Computed values

compound, space group, system, theory, remark, result
the gas-phase ion-pair formation e⁻ + ZnFCl → ZnF⁺ + Cl⁻ + e⁻, -, -, ωB97M-V//ωB97X-D3(BJ), not checked against measurements, thermochemical threshold energy at 0 K 10.19 eV
underdense amorphous InGaZnO4 of density 4.75 g/cm³, -, "O atom (bonded to 4 Zn; 3.52 Å from the defect) at an O vacancy holding two H (charge 0; as two H on metals; the missing O was bonded to 1 In and 3 Zn; nearest metals Zn at 1.9 Å, In at 2.0 Å, Zn at 2.1 Å, Zn at 2.9 Å and Zn at 3.1 Å)", r2SCAN meta-GGA, such values missed their lab check; a learned potential made the glass, quadrupole coupling C_Q of ¹⁷O -3.17 MHz; field-gradient asymmetry η 0.34
Al(N(CH3)2)(hfac) adsorbed on Al-terminated θ-CuAl2(001), -, hfac: hexafluoroacetylacetonate, r²SCAN+rVV10//rev-vdW-DF2, the same calculation in rev-vdW-DF2 missed its lab check, "formation energy (against Al(s), CH4(g), NH3(g), H2O(g), HF(g) and H2(g)) 7.68 eV"
molybdenum (Mo), Im-3m, "free-standing 0.46 nm thick (111) film, 5 atomic layers", PBEsol on rescaled r²SCAN geometries, -, density of states at the Fermi level 0.719 states/(eV atom)
elementary step Nb(CH3)3Cl2(ads) + Si(ads) → Nb(CH3)3Cl(ads) + SiCl(ads) on the Si-terminated (10-12) surface of NbSi2, -, -, harmonic transition-state theory on rev-vdW-DF2, this method missed its lab check on barriers; the saddle has no imaginary mode on a rigid slab, "log10 of the forward rate constant in s⁻¹ (200 °C, per site at unit coverages) 7.2; log10 of the forward rate constant in s⁻¹ (300 °C, per site at unit coverages) 8.1; log10 of the forward rate constant in s⁻¹ (400 °C, per site at unit coverages) 8.7; log10 of the backward rate constant in s⁻¹ (300 °C, per site at unit coverages) 1.8"
substitutional N on the O site in amorphous In-Zn-O (In:Zn = 1:2), -, "at an O site originally bonded to Zn at 1.88 Å, In at 2.03 Å, In at 2.05 Å", HSE06 hybrid DFT, "a learned potential made the glass; not checked against measurements, and a related check on crystals missed; a single hole may be bound too weakly; one site in one model", effective correlation energy U 0.04 eV
beryllium (Be), P6_3/mmc, "cleavage on the (11-20) plane, cut between atomic planes 1.13 Å apart", RPBE on rescaled r²SCAN geometries, not checked against measurements, "relaxed work of separation (both faces together, in the 1×1 cell) 3.99 J/m²; rigid work of separation (both faces together, unrelaxed) 4.14 J/m²; peak traction (in rigid separation, estimated at r2SCAN's peak opening) 31.8 GPa"
methyl-functionalized amorphous SiO2 (model of SiOCH) with 2.8 Si-CH3/nm² and 1.4 OH/nm², -, "acetic acid adsorbed, 1.45 nm² cell", transition-state theory on rev-vdW-DF2//r²SCAN+rVV10, "not checked against measurements; a lower, reacted state exists; one patch of a glass that a learned potential made; the slab may have a lower form", Arrhenius activation energy of molecular desorption (250 °C) 0.69 eV; log10 of the rate constant of molecular desorption in s⁻¹ (150 °C) 8.9; log10 of the rate constant of molecular desorption in s⁻¹ (250 °C) 10.5; log10 of the rate constant of molecular desorption in s⁻¹ (350 °C) 11.5; log10 of the rate constant of molecular desorption in s⁻¹ (450 °C) 12.3
"amorphous multicomponent oxide with In, Ga and Zn cations in a mole ratio of 2:2:1", -, "O atom (neighbours Ga at 1.88 Å (which has 4 O), Zn at 1.96 Å (4 O), In at 2.06 Å (6 O)), defect-free, quenched sample 4, 1 eV broadening, energy scale calibrated to ZnO's measured peak", LAK with a full core hole on r²SCAN geometries, such values missed their lab check; a learned potential made the glass, onset of the O K-edge absorption (where the cross-section reaches 0.25 Mb) 531.44 eV; centroid of the O K-edge absorption (over 528 to 548 eV) 538.41 eV; peak energy of the O K-edge absorption (1st of 4 peaks) 534.5 eV; peak energy of the O K-edge absorption (2nd of 4 peaks) 536.4 eV; peak energy of the O K-edge absorption (3rd of 4 peaks) 539.6 eV; peak energy of the O K-edge absorption (4th of 4 peaks) 545.7 eV
4H-SiC, P63mc, "Ir on Si's site, in its lowest form at each charge", r2SCAN meta-GGA, not checked against measurements, "relaxation volume (charge +1, Fermi level at the valence band top) 5.8 Å³; relaxation volume (charge +1, Fermi level at the conduction band bottom) 6.1 Å³; slope of the formation energy with tensile biaxial strain in the (001) plane (charge +1, Fermi level at the valence band top) -184 meV/%; slope of the formation energy with tensile strain under uniaxial stress along [100] (charge +1, Fermi level at the valence band top) -73 meV/%"
titanium mononitride (TiN), Fm-3m, "dissolved Si, rich limits set by the pure elements or spontaneous vacancies, ignoring other compounds", RPBE on r²SCAN geometries, the same calculation in r2SCAN missed its lab check, "equilibrium activation energy of diffusion by Ti vacancies, from its most stable site (Ti-rich) 4.76 eV; equilibrium activation energy of diffusion by N vacancies, from its most stable site (Ti-rich) 3.63 eV; equilibrium activation energy of diffusion by Ti vacancies, from its most stable site (N-rich) 2.99 eV; equilibrium activation energy of diffusion by N vacancies, from its most stable site (N-rich) 8.93 eV"
"H/Si(100)-(2×1) (1 ML, one H per dimer atom)", -, "Si atom (bonded to 3 H) of intact adsorbed SiH2, coverage 0.85 per nm²", r²SCAN ΔSCF on r²SCAN+rVV10 geometries, "its lab check passed, but had no case like this; at best metastable, as a reacted form is lower", "core-level Si 2p3/2 binding energy (from the vacuum level of the adsorbate-free surface, calibrated to one measured line) 104.21 eV; core-level Si 2p3/2 binding-energy shift (relative to the substrate's own line) 0.36 eV; initial-state part of the Si 2p3/2 shift (relative to the substrate's own line) -0.47 eV; final-state (screening) part of the Si 2p3/2 shift (relative to the substrate's own line) 0.83 eV"
electron-impact cracking of TaCl4(NH2) gas to TaCl3(NH2)⁺ + Cl + 2e⁻, -, -, PBE0-D3(BJ)//ωB97X-D3(BJ), not checked against measurements, thermochemical threshold energy at 0 K 10.60 eV
gas-phase reaction InMe2(tBu) → InHMe2 + Me2C=CH2, -, -, ωB97M-V//PBE0-D3(BJ) in PySCF, not checked against measurements, activation enthalpy at 298 K (one step) 155.2 kJ/mol
the gas-phase dissociative ionization e⁻ + ZrCl2(NH2) → ZrCl(NH2)⁺ + Cl + 2 e⁻, -, -, r²SCAN-D4//ωB97X-D3(BJ), not checked against measurements, thermochemical threshold energy at 0 K 11.97 eV
orthorhombic Pca2_1 ZrO2 with Al and Y on 3.12% and 3.12% of the cation sites and compensating V_O on 1.56% of the O sites, -, "stress-free, one quasi-random Zr30AlYO63 cell", r²SCAN+rVV10, -, density 5.876 g/cm³; effective polar phonon frequency 298 cm-1
wurtzite InN, P63mc, averaged over directions, PBEsol (partly with r²SCAN force constants) + Boltzmann transport (3- and 4-phonon scattering), the host's gap nearly or wholly closes in this functional; only informally compared with measurements, lattice thermal conductivity at 300 K (isotopically pure) 114 W/(m K)
the aqueous equilibrium [Cu(H2O)6]²⁺ + C3H5O3⁻ ⇌ [Cu(C3H5O3)(H2O)4]⁺ + 2 H2O, -, "ligand, in any protonation state: L-lactate", LC-ωPBE-D3(BJ)/SMD//B3LYP-D4 with no outer waters, the same calculation in ωB97M-V/SMD missed its lab check; the method's mean absolute error on like measurements is 8.8 log units, log10 of the binding constant at 25 °C 9.6
gallium(III) nitride (GaN), -, "missing gallium atom (V(Ga)), in its lowest form at each charge", r2SCAN meta-GGA, the spin is unsure; not checked against measurements, "relaxation volume (charge +1, Fermi level at the valence band top) 5.9 Å³; relaxation volume (charge +1, Fermi level at the conduction band bottom) 11.6 Å³; slope of the formation energy with tensile biaxial strain in the (001) plane (charge +1, Fermi level at the valence band top) -131 meV/%; slope of the formation energy with tensile strain under uniaxial stress along [100] (charge +1, Fermi level at the valence band top) -44 meV/%"
Si(CH3)2(OH)-OH in water, -, before any attack on the bond shown by the dash, B3LYP-D4/C-PCM, -, Si-O distance (bond to the leaving group) 1.668 Å
"β-Ga2O3(-201) slab in vacuum (6 cation layers, bulk space group C2/m)", -, "indexed on a 12.2 × 3.0 × 5.8 Å cell, 2×1 cell, with 1 H2O taken up on each face per 45 Å² cell", r²SCAN+rVV10, not checked against measurements, "mean cation Bader charge in cation layer 1 (counted from the surface, mean of both faces) 1.95 e; mean cation Bader charge in cation layer 2 (counted from the surface, mean of both faces) 1.95 e; mean cation Bader charge in cation layer 3 (counted from the surface, mean of both faces) 1.95 e"
bare a-Al2O3 surface, -, surface Al atom (bonded to 3 O; 0.5 Å below the surface's top heavy atom), r²SCAN+rVV10, "one small patch, and a learned potential made the glass", shortest bond length Al-O 1.67 Å; longest bond length Al-O 1.76 Å
isolated neutral H–Sn diatomic system, -, "lowest electronic state found, the interaction energy over the bare nuclei's repulsion", scalar-relativistic r²SCAN, not checked against measurements, screening function (0.25 Å apart) 0.229; screening function (0.3 Å apart) 0.187; screening function (0.35 Å apart) 0.151; screening function (0.4 Å apart) 0.122; screening function (0.45 Å apart) 0.0988; screening function (0.5 Å apart) 0.0810
"In/Nb co-substituted Pca2₁ HfO2 (In on 3.12% of cation sites, Nb on 3.12% of cation sites)", -, "stress-free, one quasi-random Hf30InNbO64 cell", DFT (PBEsol), not checked against measurements, mean optical permittivity 5.20
an isolated pair of neutral Ca and I atoms, -, "lowest electronic state found, head-on collision, by centre-of-mass energy", scalar-relativistic MP2, not checked against measurements, distance of closest approach (at 1 eV) 2.104 Å; distance of closest approach (at 3 eV) 2.006 Å; distance of closest approach (at 10 eV) 1.795 Å; distance of closest approach (at 30 eV) 1.513 Å; distance of closest approach (at 100 eV) 1.171 Å; distance of closest approach (at 300 eV) 0.874 Å
4H-SiC (space group P6₃mc) in which B replaces 2.78% of the Si atoms (1.3×10²¹ cm⁻³), -, "periodic array of neutral dopants, site beside 4 C (hexagonal), at the undoped r2SCAN lattice, site symmetry 3m, no spin-orbit coupling", r2SCAN meta-GGA, "not checked against measurements; another form is close in energy, and other methods may prefer it", Fermi level below the valence band edge 0.190 eV; Fermi level below the conduction band edge 2.749 eV
the gas-phase reaction Si(CH3)3(OC(CF3)(CHC(CF3)(O))) → Si(CH2)(CH3)(OC(CF3)(CHC(CF3)(O))) + CH4, -, -, transition-state theory on PBE0-D3(BJ) with Lindemann falloff, the same calculation in ωB97M-V missed its lab check on main-group rates, "log10 of the rate constant in s⁻¹ (300 °C, in 100 Pa of N2) -18.2"
aqueous-phase Si–O bond scission by HF + H3O⁺ in the SiO2 model cluster SiF3-OSi(OH)2F, -, "3 further explicit waters, etchant at 1 mol/L, its parts already together, associative path", r²SCAN-D4/SMD//B3LYP-D4, this method missed its lab check, "Gibbs energy of the reactant complex relative to the separated reactants (25 °C) 20.8 kJ/mol; Gibbs energy of the first transition state relative to the separated reactants (Si-F forms and H transfer, 25 °C) 38.5 kJ/mol; Gibbs energy of the first intermediate relative to the separated reactants (adduct, 25 °C) 18.4 kJ/mol; Gibbs energy of the second transition state relative to the separated reactants (Si-O forms, 25 °C) 42.5 kJ/mol; Gibbs energy of the second intermediate relative to the separated reactants (adduct, 25 °C) 34.8 kJ/mol; Gibbs energy of the third intermediate relative to the separated reactants (adduct, 25 °C) 29.2 kJ/mol"
clean (110) surface of tungsten, -, "reaction MoF6 → MoF5* + F* at a full inhibitor layer of acetic acid (bound by AcOH → C2H3O2* + ½ H2; 7.4 per nm²), less one molecule per cell,, 1.48 nm² cell, gas at 10 Pa", transition-state theory on optB88-vdW//r²SCAN+rVV10, "not checked against measurements; each molecule is taken to wait as the bound ion; the adsorbed precursor is ionized, so this holds only at about one per cell; with estimated vibrations", "Arrhenius activation energy of the reaction from the adsorbed state (400 °C) 1.31 eV; log10 of the rate constant of the reaction from the adsorbed state in s⁻¹ (400 °C) 2.2; log10 of the forward rate per site in s⁻¹, ignoring the reverse reaction (400 °C) 2.1"
gallium(III) phosphide (GaP), -, "vacancy on P's site, charge +3, no free-carrier scattering, 1e20 defects/cm³", r²SCAN + T-matrix and Boltzmann transport, this method missed its lab check on dopants that give free carriers; the defect's scattering is probably a little low; a lower structure may have been missed; this charge state may not be the stable one, mean phonon-defect scattering rate (0.5 THz) 0.11 ns⁻¹; mean phonon-defect scattering rate (1 THz) 2.1 ns⁻¹; mean phonon-defect scattering rate (1.5 THz) 14 ns⁻¹; mean phonon-defect scattering rate (2 THz) 61 ns⁻¹; mean phonon-defect scattering rate (3 THz) 110 ns⁻¹
MoSi2, I4/mmm, "Ru on Si's site, rich limits set by the pure elements or spontaneous vacancies, ignoring other compounds", optB86b-vdW on r²SCAN geometries, not checked against measurements; may not be converged with the cell's size, "solution energy (Mo-rich, Ru from bulk Ru) 2.62 eV; solution energy (Si-rich, Ru from bulk Ru) 3.31 eV"
a free-standing (111) film of 5 cation layers cut from monoclinic (P21/c) ZrO2, -, with 1 HF taken up on each face per 49 Å² cell, PBEsol on r²SCAN+rVV10 geometries, not checked against measurements, "surface energy (mean of both faces, relative to the crystal and free HF at 0 K) 0.62 J/m2; energy relative to the bulk monoclinic (P21/c) phase and free HF at 0 K 190.4 meV per cation; energy change from the bare film (per HF taken up, negative if favorable) -2.053 eV"